{"formula": "CeZnSbO", "sg": "P4/nmm", "case": "(100) surface, 4.1 Å film", "xc": "DFT-PBEsol", "degree of spin polarisation around EF [%]": 94.80, "maximum atom-resolved spin moment [μ_B]": 0.899}
{"formula": "MnNiP", "sg": "P-62m", "case": "Cu substituting for Ni, 16.7% Cu", "xc": "AM05", "remark": "doubtful: the average over energy may be far from the value at the Fermi level itself, and can even change the other way", "degree of spin polarisation around EF [%]": -45.76}